When a neutral N self-interstitial in willemite-II Si<sub>3</sub>N<sub>4</sub> (56 atoms/cell) is calculated with PBEsol, the net spin moment of the cell is 1 μB and the largest spin moment on one atom is 0.216 μB.

When a neutral Cu interstitial defect in GaF<sub>3</sub> (space group #167) (32 atoms/cell) is calculated with PBE+U (remark: doubtful), the net spin moment of the cell is 0.073 μB and the largest spin moment on one atom is 0.004 μB.

When Zn substituting for Ga in 2H-CuGaO2 (space group P63/mmc) (25% Zn) is calculated with PBEsol, the net spin moment of the cell is 1 μB and the largest spin moment on one atom is 0.236 μB.

We ran PBE on Sb substituting for S in rock-salt MgS (space group Fm-3m) (1 in 27) and found that its net spin moment of the cell is 0.999 μB and its largest spin moment on one atom is 0.243 μB.

We ran PBE+D3(BJ) on a neutral Mo vacancy (next to 3 S and 3 Se) in Mo<sub>2</sub>S<sub>3</sub>Se (space group #164) (36 atoms/cell) (remark: doubtful) and found that its net spin moment of the cell is 0.233 μB and its largest spin moment on one atom is 0.076 μB.

When a Si substitutional on Tl in TlBS<sub>3</sub> (space group #14) (doped with 25% silicon) is calculated with PBEsol, the net spin moment of the cell is 1.002 μB and the largest spin moment on one atom is 0.195 μB.

When a Si substitutional on Sb in a sheet of BiSbTe<sub>3</sub> (biaxial strain ε<sub>∥</sub> = +0.8%, Si doping level 25%) is calculated with WC (remark: doubtful: the moment doesn't fit the electron count, so bands are partly filled on this k-mesh), the net spin moment of the cell is 0.735 μB and the largest spin moment on one atom is 0.120 μB.

When a Sn substitutional on vanadium in FeVO<sub>4</sub>-II (1 out of 6) is calculated with PBE (remark: not the ground state), the net spin moment of the cell is 27 μB and the largest spin moment on one atom is 3.976 μB.